DFT results

Q: What does DFT-PBEsol give for Pb3Sn2HgTe6 (space group Pm)?
A: The cell parameter a is 7.736 Å, the b is 4.458 Å and the unit-cell parameter c is 10.96 Å.

Task: estimate the DFT-PBEsol result for As3 Cd2 Sb1 Si2 (space group C2).
Answer: longitudinal acoustic velocity (polycrystalline average) 4.436 km s⁻¹, transverse acoustic velocity v_T in polycrystalline form 2.387 km s⁻¹ and Θ_D (elastic) 270.6 K

Q: What does DFT-PBEsol give for the (10-10) face of palladium platinum antimonide (PdPtSb2) (space group P-3m1) (7.1 Å film)?
A: The specific surface energy is 0.83 J m⁻².

Task: estimate the DFT (r2SCAN) result for La2RuPd intermetallic (space group Fm-3m).
Answer: density of electronic states g(E) within roughly 0.4 eV on either side of the Fermi level 0.545 states/eV per atom